Computed values

A (010)-oriented film of Hf₂Co₂Zn (around 10 Å in thickness, indices relative to the ordered structure's axes, outermost Co exchanged for Ni) was studied in HSE06, where its density of electronic states g(E) within roughly 0.2 eV on either side of the Fermi level equals 0.557 states/eV per atom.

A (010)-oriented surface of monoclinic TaO₂ (P2₁/c) (t_film = 7.2 Å) was studied in PBEsol, where its ionization potential (IP) equals 4.37 eV.

Se_Te× (site 1 of 2) in monoclinic Cd₆SSe₃Te₂ (Pm) (24-site supercell, all Δμ = 0 relative to the elemental phases) was studied in PBEsol, where its E_f equals -0.45 eV.

Within r2SCAN, a (010)-oriented surface of orthorhombic MnFe₄Ni (Amm2) (t_film = 5.7 Å) is found to have a total magnetic moment per atom of 2.78 μB per atom.

orthorhombic Mn₄Co₃Ni (Fmm2) was studied in MACE-MPA-0 (machine-learned potential), where its bulk elastic modulus equals 87 GPa.

Al_Co in tetragonal CoSn₂ (I4/mcm) (substituted fraction x = 1/8) was studied in PBEsol, where its density of electronic states g(E) within roughly 0.4 eV on either side of the Fermi level equals 0.553 states/eV per atom.

A (0001)-oriented surface of rhombohedral Ni₂Se₃ (R3̄c) (t_film = 7.8 Å) was studied in HSE06 (remark: doubtful: it includes the strain energy of another functional's geometry), where its surface energy equals 0.10 J/m2.

V_Te× (site 1 of 2) in rhombohedral CsCrTe₂ (R3m) (calculated in a cell of 28 atoms) was studied in PBEsol+DMFT, where its largest long-lived d-shell local moment in the paramagnetic state equals 3.993 μ_B and its max. d-shell μ_inst equals 4.114 μ_B.

Within r2SCAN+rVV10, V_As× (site 1 of 4) in rhombohedral ordered In₀.₅Ga₀.₅As (R3) (calculated in a cell of 32 atoms) is found to have a calculated HOMO-LUMO gap of 0.000 eV.

Within HSE06, a (100)-oriented surface of tetragonal AuSn₅P₄ (I4/mmm) (t_film = 7.8 Å) is found to have a calculated E_gap of 0.00 eV.

Within r2SCAN, Pb_Bi (site 1 of 2) in rhombohedral LiIrBi₂O₆ (R3) (substituted fraction x = 1/8) is found to have a density of electronic states g(E) within roughly 0.4 eV on either side of the Fermi level of 0.424 states/eV per atom.

rhombohedral Sn₄S₇O (R3m) was studied in r2SCAN, where its density ρ equals 4.413 g/cm3, its mean NN distance equals 2.430 angstrom, its lattice constant a equals 7.153 angstrom, its lattice parameter c equals 18.22 angstrom, its avg. distance from S to its 3 NNs equals 2.569 angstrom and its avg. distance from O to its 3 NNs equals 2.167 angstrom.

Mg_Ga (site 1 of 3) in rhombohedral FeGa (R3̄m) (substituted fraction x = 1/13) was studied in PBEsol, where its substitution energy E_sub equals 1.70 eV.

orthorhombic ZrNbTiGe₂ (Cmmm) was studied in WC, where its density of electronic states g(E) within roughly 0.4 eV on either side of the Fermi level equals 0.656 states/eV per atom.

P substituting for Te (site 6 of 8) in Cd3Hg5Te8 (Cm) (1 in 16) was studied in r2SCAN+D3(BJ)-ATM, where its substitution energy E_sub equals 1.18 eV.

The (100) surface of Co5Ag3 (Imm2) (6.6 Å film) was studied in r2SCAN, where its work function Φ equals 4.15 eV.

A neutral Te interstitial in Sn2Ge3Te5 (Cm) (40-atom cell) was studied in DD-PBE0, where its calculated HOMO-LUMO gap equals 0.197 eV.

A (001)-oriented surface of orthorhombic Sc₆Rh₅Ge (Immm) (t_film = 20.5 Å) was studied in PBEsol, where its surface energy equals 1.69 J/m2.

hexagonal UPtGa (P6̄2m) was studied in r2SCAN, where its density of electronic states g(E) within roughly 0.4 eV on either side of the Fermi level equals 0.976 states/eV per atom, its spin polarization ratio near the Fermi energy equals 54.05 % and its largest local spin magnetic moment μ_spin equals 2.313 μ_B.

Within r2SCAN, Hg substituting for Ag in Ca5Ag2Cd (Fmmm) (1 in 8) is found to have a substitution energy E_sub of -0.58 eV.

Within HSE12s, a (001)-oriented surface of monoclinic Tl₆SePo₂ (C2/m) (t_film = 8.2 Å) (remark: doubtful: this k-mesh is coarse for a metal) is found to have an ionization potential (IP) of 4.25 eV.

Within r2SCAN, V_Rb× (site 2 of 2) in monoclinic Rb₂KTlBr₄ (P2/m) (32-site supercell, all Δμ = 0 relative to the elemental phases) is found to have an E_f of 4.70 eV.

V_F× in trigonal Cs₃H₂F (P3̄m1) (calculated in a cell of 24 atoms) was studied in DD-RSH-CAM, where its calculated largest gap near EF equals 2.898 eV, its calculated HOMO-LUMO gap equals 1.944 eV, its total magnetization of the cell equals 1 μ_B and its largest local spin magnetic moment μ_spin equals 0.022 μ_B.

Within HSE06@PBE, YLF (LiYF₄) is found to have a calculated E_gap of 10.34 eV. In the lab, it shows a band gap of 10.3 eV (scheelite, single crystal).